{"formula": "CH3CH2O adsorbed on Ru(0001) precovered with 3.1 Me-amd per nm²", "case": "1.59 nm² cell, Me-amd: N,N'-dimethylacetamidinate", "xc": "RPBE//rev-vdW-DF2", "remark": "the same calculation in rev-vdW-DF2 missed its lab check on clean surfaces; the clean surface's cell may differ in width", "adsorption energy difference from the bare surface (positive if weaker) [eV]": 1.40}
{"formula": "H₂ coadsorbed with acac on Mo(321) (acac preadsorbed at 2.4 nm⁻²)", "case": "1.67 nm² cell, acac: acetylacetonate", "xc": "optB88-vdW//rev-vdW-DF2", "remark": "the same calculation in rev-vdW-DF2 missed its lab check on clean surfaces; it may split as it lands", "adsorption energy ΔE_ads (exothermic negative) [eV]": -0.34}
{"formula": "amorphous Ga-Zn oxide (Ga:Zn = 2:1)", "case": "Ga atom (bonded to 4 O; 3.62 Å from the defect) at an O vacancy holding one H (charge +1; as H on metal; the missing O was bonded to 2 Ga and 1 Zn; nearest metals Ga at 1.6 Å, Zn at 2.4 Å, Ga at 2.4 Å, Ga at 3.1 Å and Ga at 3.1 Å)", "xc": "LAK on r²SCAN geometries", "remark": "such values missed their lab check; a learned potential made the glass", "C_Q(⁷¹Ga) [MHz]": -17.8}
{"formula": "sinoite (disilicon dinitride oxide)", "case": "complex of substitutional aluminum on the silicon site and substitutional aluminum on the silicon site (AlSi–AlSi), charge -1, spin 1/2, about C1 symmetry, nucleus: O with 2 Si at 1.62 to 1.63 Å, 2.71 Å from the atom with the most spin", "xc": "HSE06", "smallest-magnitude principal value of the ¹⁷O hyperfine tensor [MHz]": 0.32, "intermediate-magnitude principal value of the ¹⁷O hyperfine tensor [MHz]": 0.42, "largest-magnitude principal value of the ¹⁷O hyperfine tensor [MHz]": -13.6, "core correction A1c to the ¹⁷O Fermi-contact hyperfine coupling [MHz]": 3.59}
{"formula": "β-trisilicon tetranitride", "case": "complex of hydrogen at an interstitial site and a silicon antisite on the nitrogen site (Hᵢ–Si_{N}), at the N site with 3 Si neighbors (average distance 1.74 Å), spin moment 1 μB in the -1 charge state and 0 μB in the -2 charge state, with the -2 charge state in a metastable structure", "xc": "DD-r²SCAN + one-dimensional multiphonon theory with HSE06 coupling", "remark": "one charge is never the lowest (negative U); the pair isn't bound at some charges; depends on where the coupling is taken; such values missed their lab check badly, and real capture can be far faster", "direct multiphonon electron capture cross-section at room temperature, charge state -1 [cm²]": 9.5e-19}
{"formula": "second transition state in the aqueous cleavage of the Ge-Ge bond of Ge(GeH3)3-GeH3 (a cluster model of germanium) by water (helped by H3PO4)", "case": "3 further explicit waters, etchant at 1 mol/L, direct path with no adduct; at this point: H transfer", "xc": "B3LYP-D4/C-PCM", "Ge-Ge bond distance (bond to the leaving group) [Å]": 4.192, "magnitude of the imaginary vibrational frequency [cm^-1]": 936}
{"formula": "elemental silicon-I", "case": "complex of chromium at an interstitial site and zinc at a substitutional site (Crᵢ–Zn_{Si}), +1 charge state, S = 3/2, near-C3v symmetry", "xc": "r²SCAN on HSE06 geometries", "remark": "may be spin-contaminated", "total spin population on the Cr atoms [electrons]": 3.31, "total spin population on the Si atoms [electrons]": -0.20, "total spin population on the Zn atoms [electrons]": -0.11}
{"formula": "a-In–Ga–Zn–O with cation ratio In:Ga:Zn = 2:1:3", "case": "O atom (bonded to 1 In, 2 Ga and 1 Zn; 3.78 Å from the defect) at interstitial H (charge -1; as a hydroxyl; nearest metals Zn at 2.5 Å, Zn at 2.6 Å, Zn at 2.6 Å, Ga at 2.7 Å and In at 2.7 Å)", "xc": "r²SCAN", "remark": "such values missed their lab check; a learned potential made the glass; it may ionize in a larger cell; metals trap two of the electrons, and in HSE06 such forms are almost never as stable as charge +1; the sign means little, as η is near 1", "C_Q(¹⁷O) [MHz]": -1.57, "electric field gradient asymmetry parameter": 0.96}
{"formula": "boron monoarsenide", "sg": "F4̄3m", "case": "compressive loading in the [110] direction, uniaxial stress state", "xc": "r²SCAN", "small-strain Young's modulus [GPa]": 318}
{"formula": "inward diffusion of O at the Al-terminated Al3Ta(110) surface", "case": "1.4 O atoms/nm², from its most stable site up to 2.15 Å deep to that 2.15 to 5 Å deep", "xc": "RPBE on rescaled rev-vdW-DF2 geometries", "remark": "not checked against measurements; not the effective barrier, as the route passes a lower minimum that would trap the atom", "transition-state energy relative to the initial state, excluding zero-point energy [eV]": 0.61}
{"formula": "GaF3(01-12) with one added GaF3 unit", "case": "reaction Ga* + 3 F* + TMEDA(g) → GaF3(TMEDA)(g) (TMEDA = tetramethylethylenediamine) at the added Ga atom (originally bonded to 6 F), 2.01 nm² cell", "xc": "ωB97M-V//r²SCAN+rVV10", "remark": "not checked against measurements", "total reaction energy per atom removed [eV]": 0.54}
{"formula": "carbon on oxygen's site with extra hydrogen near the interface of amorphous SiO₂ on amorphous InGaZnO₄, model 2", "case": "z = 6.6 Å into amorphous InGaZnO₄, with z = 0 at interface 1", "xc": "r²SCAN", "remark": "one site in one model; a metastable level in HSE06; the glass itself may hold the carrier; the passivant doesn't stay bonded at the defect; the defect moves or rebonds away from this site; a nearby site is lower; a lower state of another sort isn't counted; includes a wider rearrangement of the stack; an unsure charge correction; its depth differs with its charge; the same calculation in HSE06 missed its lab check", "E(+5/+4) − EV, with EV of amorphous InGaZnO₄ [eV]": 0.87}